Calculated properties

monoclinic NH4SCN (P2_1/c, no. 14) was studied in r2SCAN+rVV10, where its mean Bader charge (C) equals 0.54 e, its mean Bader charge (H) equals 0.49 e, its mean Bader charge (N) equals -1.31 e and its mean Bader charge (S) equals 0.12 e.

Within r2SCAN, La2NbRh4As3 (P-4m2) is found to have a mean Bader charge (La) of 1.55 e, a mean Bader charge (Nb) of 1.06 e, a mean Bader charge (Rh) of -0.68 e and a mean Bader charge (As) of -0.48 e.

MnCuAu4 (C2/m) was studied in r2SCAN, where its mean Bader charge (Mn) equals 1.06 e, its mean Bader charge (Cu) equals 0.36 e and its mean Bader charge (Au) equals -0.36 e.

Within r2SCAN, monoclinic Mg-Ni-Ag compound Mg8NiAg2 (C2/m, no. 12) is found to have a mean Bader charge (Mg) of 1.38 e, a mean Bader charge (Ni) of -4.49 e and a mean Bader charge (Ag) of -3.29 e.

La3RhPd2In2Sn (Amm2) was studied in r2SCAN, where its mean Bader charge (La) equals 1.42 e, its mean Bader charge (Rh) equals -1.17 e, its mean Bader charge (Pd) equals -1.26 e, its mean Bader charge (In) equals -0.13 e and its mean Bader charge (Sn) equals -0.31 e.

Within r2SCAN, tetragonal Ca3CdON2 (P4/mmm, no. 123) is found to have a mean Bader charge (Ca) of 1.48 e, a mean Bader charge (Cd) of 0.44 e, a mean Bader charge (O) of -1.52 e and a mean Bader charge (N) of -1.68 e.

Within r2SCAN, trigonal Ba-Al compound Ba21Al40 (P31m, no. 157) is found to have a mean Bader charge (Ba) of 1.06 e and a mean Bader charge (Al) of -0.56 e.

Rb2Ni3NpS6 (Fmmm) was studied in r2SCAN, where its mean Bader charge (Rb) equals 0.84 e, its mean Bader charge (Ni) equals 0.51 e, its mean Bader charge (Np) equals 1.96 e and its mean Bader charge (S) equals -0.86 e.

rhombohedral La-Y-Pt compound La2YPt9 (R-3m, no. 166) was studied in r2SCAN, where its mean Bader charge (La) equals 1.59 e, its mean Bader charge (Y) equals 1.91 e and its mean Bader charge (Pt) equals -0.56 e.

Within r2SCAN, Ge2SiO6 (C2/c) is found to have a mean Bader charge (Ge) of 2.57 e, a mean Bader charge (Si) of 3.34 e and a mean Bader charge (O) of -1.41 e.

monoclinic Ti-Co-Ni compound Ti4Co2Ni3 (C2/m, no. 12) was studied in r2SCAN, where its mean Bader charge (Ti) equals 1.27 e, its mean Bader charge (Co) equals -1.02 e and its mean Bader charge (Ni) equals -1.02 e.

rhombohedral Sr2NAt (R-3m, no. 166) was studied in r2SCAN+rVV10, where its mean Bader charge (Sr) equals 1.41 e, its mean Bader charge (N) equals -2.02 e and its mean Bader charge (At) equals -0.80 e.

Within r2SCAN, orthorhombic La-Y-Ga compound LaYGa (Pnma, no. 62) is found to have a mean Bader charge (La) of 1.02 e, a mean Bader charge (Y) of 1.27 e and a mean Bader charge (Ga) of -2.29 e.

Within r2SCAN, tetragonal Pd-Au-Al compound Pd12Au3Al (P4/mmm, no. 123) is found to have a mean Bader charge (Pd) of -0.11 e, a mean Bader charge (Au) of -0.16 e and a mean Bader charge (Al) of 1.84 e.

cubic francium rubidium indium fluoride Fr2RbInF6 (Fm-3m, no. 225) was studied in r2SCAN, where its mean Bader charge (Fr) equals 0.94 e, its mean Bader charge (Rb) equals 0.90 e, its mean Bader charge (In) equals 2.17 e and its mean Bader charge (F) equals -0.82 e.

triclinic CaFe(NO)(CN)5·4H2O (P-1, no. 2) was studied in r2SCAN+rVV10, where its mean Bader charge (Ca) equals 1.68 e, its mean Bader charge (Fe) equals 1.20 e, its mean Bader charge (C) equals 0.87 e, its mean Bader charge (O) equals -1.06 e, its mean Bader charge (N) equals -1.15 e and its mean Bader charge (H) equals 0.62 e.

Cs2LaCuCl6 (Fm-3m) was studied in r2SCAN+rVV10, where its mean Bader charge (Cs) equals 0.88 e, its mean Bader charge (La) equals 2.05 e, its mean Bader charge (Cu) equals 0.73 e and its mean Bader charge (Cl) equals -0.76 e.

Within r2SCAN, monoclinic scandium nickel germanide Sc2Ni2Ge (C2/c, no. 15) is found to have a mean Bader charge (Sc) of 1.53 e, a mean Bader charge (Ni) of -1.05 e and a mean Bader charge (Ge) of -0.96 e.

cubic Sc-Pd-Cu-Zn compound ScPdCuZn (F-43m, no. 216) was studied in r2SCAN, where its mean Bader charge (Sc) equals 1.60 e, its mean Bader charge (Pd) equals -1.11 e, its mean Bader charge (Cu) equals -0.53 e and its mean Bader charge (Zn) equals 0.04 e.

Within r2SCAN+rVV10, tetragonal strontium cadmium chloride SrCdCl4 (I4_1/a, no. 88) is found to have a mean Bader charge (Sr) of 1.65 e, a mean Bader charge (Cd) of 1.22 e and a mean Bader charge (Cl) of -0.72 e.

Within r2SCAN, orthorhombic lithium triniobate (Cmcm, no. 63) is found to have a mean Bader charge (Li) of 0.91 e, a mean Bader charge (Nb) of 2.83 e and a mean Bader charge (O) of -1.18 e.

monoclinic GeIrS3 (P2_1/m, no. 11) was studied in r2SCAN+rVV10, where its mean Bader charge (Ge) equals 1.04 e, its mean Bader charge (Ir) equals 0.60 e and its mean Bader charge (S) equals -0.54 e.

monoclinic Hf-Fe-Zn compound Hf8FeZn2 (C2/m, no. 12) was studied in r2SCAN, where its mean Bader charge (Hf) equals 0.53 e, its mean Bader charge (Fe) equals -1.56 e and its mean Bader charge (Zn) equals -1.34 e.

Within r2SCAN+U, monoclinic Cs2PuI5Cl (Cm, no. 8) is found to have a mean Bader charge (Cs) of 0.86 e, a mean Bader charge (Pu) of 1.93 e, a mean Bader charge (I) of -0.60 e and a mean Bader charge (Cl) of -0.68 e.